crystal  symmetry  system  method  result
Ba2ThCu2S5  C2/m  (010) surface, 4.1 Å film  DFT-PBEsol  theoretical minimum direct band gap 1.809 eV
MgPb2SSe2  Imm2  -  r2SCAN+SOC  theoretical energy gap 0.41 eV
Ga9Cu2Ca3  Immm  -  rev-vdW-DF2  density of states within about 0.4 eV of the Fermi energy 0.278 states/eV per atom
Ga3Co2RhZr3  P-62m  -  HSEsol  density of states within about 0.2 eV of the Fermi energy 0.438 states/eV per atom
LaGa3  C2/m  (001) surface, 20.8 Å film  HSEsol  theoretical energy gap 0.00 eV
GaPdMg  I4mm  (100)-oriented surface, 8.1 Å thick film  rMS-RPBEl  vacuum work function 3.69 eV
In3Pd2Y3  P31m  neutral V_{Y} defect, 24 atoms/cell  HSEsol  density of states within about 0.4 eV of the Fermi energy 0.500 states/eV per atom
Cu3BaO4  Cmmm  Fe_{Cu} defect (site 2 of 2), on 1 of 12 sublattice sites  DFT-r2SCAN  density of states within about 0.4 eV of the Fermi energy 0.153 states/eV per atom; spin polarisation near the Fermi level 22.21 %; M_tot per cell 6.8 μ_B; maximum spin magnetic moment on a single atom 2.880 μ_B